Computed values

Q: What does DFT (r2SCAN) give for ordered Hf₀.₅Zr₀.₅O₂ (P2₁/c)?
A: The CBM effective mass is 1.00 m0.